First-principles data

Crystal	Space group	Method	Shear modulus [GPa]	Modulus of elasticity in tension [GPa]
Rh3B	Pnma	r2SCAN	71	196